First-principles data

With rVV10, we obtain for Br substituting for S (next to 3 Mo) in Mo3NbS4Se4 (Pmm2, no. 25) (1 in every 16 substituted) a substitution energy of 0.5 eV.
With OFR2, we obtain for CuAuLi8 (I41/a) a calculated band gap of 0.0 eV.
With HISS, we obtain for Mo2TiHfN4 (C2/m, no. 12) a density of states within about 0.2 eV of the Fermi level of 0.298 states/eV per atom.
Calculations on Co5GaC2 (Immm) with MACE-MPA-0 (machine-learned potential) (remark: not the ground state) yield a shear modulus (Hill average) of 84.82 GPa, a Young's modulus (Hill average) of 223.0 GPa, a highest zone-centre vibration of the computed cell of 533.9 cm⁻¹, a Poisson's ratio (Hill average) of 0.315, a longitudinal speed of sound in a polycrystal of 6.035 km/s and a transverse speed of sound in a polycrystal of 3.138 km/s.
With r²SCAN, we obtain for SnMnLi2Se4 (I-4, no. 82) a lattice constant a of 5.958 Å and a lattice constant c of 11.51 Å.
With r²SCAN, we obtain for an Ag3Au4Pd(100) slab (I4/mmm, no. 139) (6.1 Å slab) a work function of 4.8 eV.
With r2SCAN+rVV10, we obtain for Se substituting for I (site 3 of 3) in W2O3I4 (P-1, no. 2) (1 in every 16 substituted) a substitution energy of 0.6 eV.
With rev-vdW-DF2, we obtain for Al4Te4BrClI2 (P1) a volume of 35 Å³ per atom.
With HSE12s, we obtain for the (10-10) surface of PtAg5 (P-62m) (17.0 Å film) a work function of 4.0 eV.
With SOGGA, we obtain for Si substituting for Al (site 2 of 4) in InAl4PAs4 (Imm2) (1 in 20) (remark: doubtful: it includes the strain energy of another functional's geometry) a substitution energy of 1.3 eV.
Calculations on PtRu2Co4Nb5 (Imm2, no. 44) with SevenNet-0 (machine-learned potential) yield a formation energy of -0.2 eV per atom.
With BEEF-vdW, we obtain for La substituting for Sr in Zn2IrSr (R3m, no. 160) (1 in every 8 substituted) (remark: doubtful) a density of states within about 0.4 eV of the Fermi level of 0.470 states/eV per atom.